DFT results

According to r2SCAN, an In atom (bonded to 5 O; 2.60 Å from the defect) at an O vacancy holding two H (charge +2; as one H on metal and a hydroxyl; the missing O was bonded to 4 In; nearest metals In at 2.1 Å, In at 2.3 Å, In at 2.3 Å, In at 2.7 Å and Zn at 3.7 Å) in amorphous In-Zn oxide (In:Zn = 2:1) (remark: not checked against measurements; a learned potential made the glass; without the cell's charged background, about 0.2 eV higher per unit of positive charge; with the core hole its sign may differ) has an initial-state In 1s core-level shift (CLS) from the mean In binding energy in the defect-free film of 0.15 eV and an initial-state ΔBE(In 1s) vs. the same atom without the defect of 0.24 eV.